Simulation summary

We ran DD-PBE0 on HSE06 geometries on a C-for-O substitution paired with the O vacancy in monoclinic zirconium oxide in P21/c, monoclinic (charge state +1, total spin 1/2, O sites with CN = 4 (avg. O–Zr 2.21 Å) and CN = 3 (avg. 2.09 Å), point group ≈ C1) (remark: this charge is never the stable one) and found that its net spin on all the C atoms is 0.68 electrons, its net spin on all the O atoms is 0.20 electrons and its net spin on all the Zr atoms is 0.12 electrons.

We ran transition-state theory on r2SCAN+rVV10 on the reaction [C4H10O3Si]H* + MoO2Cl2 → [C4H10O3Si]MoO2Cl* + HCl at a full inhibitor layer of butyltrihydroxysilane (bound by Si(nBu)(OH)3 + NH2* → SiC4H11O3* + NH3; 3.4 per nm²) on a-Si3N4 slab terminated by NH2 (4.3 nm⁻²) and NH (4.3 nm⁻²) (10 Pa gas pressure, 1.16 nm² cell) (remark: not checked against measurements; an unconfirmed saddle; its edge-sharing tetrahedra may be unusually reactive; one patch of a glass that a learned potential made; the slab has a lower form; with estimated vibrations) and found that its Arrhenius activation energy of the reaction from the adsorbed state (400 °C) is 0.65 eV, its log10 of the prefactor of the reaction from the adsorbed state in s⁻¹ (400 °C) is 13.2, its log10 of the rate constant of the reaction from the adsorbed state in s⁻¹ (400 °C) is 8.4 and its log10 of the reaction probability per collision (400 °C) is -5.2.